Calculated properties

C4H5ClN2O4 (#14), 3 GPa by HSE06+D3 → electron effective mass 2.94 m_e
C22H10Cl4N2 (P-1), at 1 GPa by PBEsol+D3(BJ) → electron effective mass 1.97 m_e
δ-gallium(II) selenide (#186), under +4.5% shear between [1-100] and [11-20] by GAM (remark: doubtful) → electron effective mass 0.13 m_e [experimental value: unstrained GaSe (hexagonal, P63/mmc): electron mass = 1.6 m_e (along c)]
Sr3Sb2O8 (#166), (0001)-plane biaxial strain: -2% by PBEsol → electron effective mass 0.35 m_e
B2CS (#122) by r²SCAN → electron effective mass 0.35 m_e
wolframite-type scandium orthotantalate, +2.4% strain applied along the [010] axis by vdW-DF-C09 (remark: doubtful) → electron effective mass 1.78 m_e
ZrMoWO8 (#8), +1.5% strain applied along the [010] axis by LDA → electron effective mass 0.82 m_e
Ge2SSe (#31), under biaxial strain of +1.6% in the (010) plane, other dimensions fixed by rev-vdW-DF2 (remark: doubtful) → electron effective mass 0.47 m_e